Si8 Ti7 V1 [#47], substitutional manganese on the titanium site (Mn(Ti)) (site 5 of 5), 1/14 substitution
functional: DFT-PBEsol
substitution energy: 0.90 eV

N6 Ti1 Zr5 [#164], substitutional hafnium on the titanium site (Hf(Ti)), 1/4 substitution
functional: hybrid DFT (HSE06)
substitution energy: -0.16 eV